First-principles data

Formula  Symmetry  Functional  Reflectance (450 nm) [%]  Reflectance (550 nm) [%]  Reflectance (633 nm) [%]  Reflectance (650 nm) [%]
trigonal HfZr3C2Sb2  P3m1, #156  DFT-r2SCAN  45  50  58  58
monoclinic Ba3Zn8Ga3  C2/m, #12  DFT-r2SCAN  60  58  56  57
tetragonal ScPd9Zn2  P4/mmm, #123  DFT-r2SCAN  65  62  52  52
cubic La3RuBr3  I4132, #214  r2SCAN+rVV10  27  33  29  29